We ran r2SCAN on Mn$_3$Co$_3$Ga$_2$(001) surface in Pmmm (remark: on the MnGa side of (001), next to Ga and Mn) and found that its E$_{FS}$(H$_2$O dissociation, adjacent fragments, r²SCAN) is -0.33 eV.
When LiIr$_4$Al$_3$(100) surface in I4/mmm is calculated with r2SCAN (remark: on (100), O next to Al, Ir and Li, H to Ir and Li), the E$_{FS}$(H$_2$O dissociation, adjacent fragments, r²SCAN) is -2.15 eV.